Calculations on a surface Zn atom (bonded to 4 O; 1.3 Å below the adsorbate-free surface's top heavy atom) beside the adsorbed product of the step OH* + HCOOH → O2CH* + H2O on hydroxyl-covered wurtzite-type ZnO(0001) bearing 5.6 bridge-bonded OH groups per square nanometer (adsorbate coverage of 0.92 per nm²) with HSE06 ΔSCF on r2SCAN+rVV10 geometries (remark: the slab has an unscreened polarization field; the slab's own field lowers the top's lines by roughly 0.2 eV against the substrate's; the product may have lower forms) yield a Zn 2p3/2 binding energy shift relative to the substrate peak of 0.77 eV.